DFT results

When Sc_i^{0} in La1 P4 Sc1 Y2 (space group P2/m) (32-atom supercell, referenced to the pure elements) is calculated with BEEF-vdW (remark: doubtful: it includes the strain energy of another functional's geometry), the formation energy is 1.7 eV. We ran GW (G0W0@r2SCAN) on N_O (site 3 of 9) in K3 Nb2 O9 Ta1 (space group Pm) (site fraction 1/18) and found that its calculated largest energy gap near the Fermi level is 0.973 eV and its calculated energy of the lowest unoccupied state relative to the highest occupied state is 0.973 eV. We ran MACE-MPA-0 (machine-learned potential) on Ba1 Ga1 Ir1 O6 (space group P312) and found that its lowest zone-center optical phonon frequency (negative if imaginary) is 67.52 cm-1. We ran LAK on a two-dimensional (2D) nanosheet of Hf1 Se4 Te1 (space group P2/m) (thickness of 4 layers) (remark: doubtful) and found that its hole eff. mass (directional harmonic avg.) is 0.253 m0. We ran PET-MAD-S 1.6 (machine-learned potential) on Cu_As^{0} (3-fold site) in As4 Cu2 Sr3 Zn2 (space group P-3m1) (33-atom supercell, referenced to the pure elements) and found that its formation energy is 3.5 eV. Measurements on ZnTe (F-43m) find a formation enthalpy of -119.3 kJ/mol (298 K). When zinc telluride (space group Pmmn) is calculated with BEEF-vdW (remark: doubtful: it includes the strain energy of another functional's geometry), the E_form is -0.4 eV atom⁻¹. We ran r2SCAN on Va_Pd^{0} in Pd1 Sn2 (space group Fm-3m) (24-atom host supercell) (remark: doubtful) and found that its DOS within ~0.4 eV of E_F is 0.357 states/eV per atom. We ran PBEsol on a (010)-oriented S5 Se1 Sr6 surface (space group C2/m) (6.4 Å thick film) and found that its calculated VBM–CBM gap is 1.3 eV. When Au substituting for Si in Ni3Si (space group Pm-3m) (25% Au) is calculated with PBEsol, the DOS within ~0.4 eV of E_F is 1.090 states/eV per atom, the degree of spin polarisation around E_F is -11.89 %, the total spin magnetic moment of the cell is 1.351 μB and the largest atomic spin magnetic moment is 0.122 μB. We ran r2SCAN on Mn1 Ni4 Pd1 (space group P4mm) and found that its magnetic moment per atom is 1.2 μ_B/atom. When Y_Ba^{0} (site 1 of 2) in Ba2 La1 Se4 Y1 (space group P2/m) (32-atom host supercell) is calculated with r2SCAN, the DOS within ~0.4 eV of E_F is 0.440 states/eV per atom. We ran PBEsol on In_Pb (site 2 of 2) in O6 Pb2 Sn1 Ti1 (space group R3) (site fraction 1/8) (remark: doubtful: it relaxed to a cell whose proportions differ from the given one's by over 8%) and found that its substitution energy E_sub is 1.0 eV. When a (100)-oriented Pd8 Sb1 Te2 surface (space group C2/m) (14.2 Å thick film) is calculated with r2SCAN, the specific surface energy is 0.5 J/m². When Al2 Co5 Ti3 (space group P4/mmm) is calculated with r2SCAN (remark: doubtful), the V/N is 13 Å3/atom. We ran HISS on ordered Ba0.5Ca0.5TiO3 (space group Pmm2) and found that its hole eff. mass (directional harmonic avg.) is 1.165 m0. We ran mBEEF on a (001) film of Hf4VC5 (about 11 Å thick ({100} on the underlying cubic axes)) and found that its electron work function is 4.0 eV.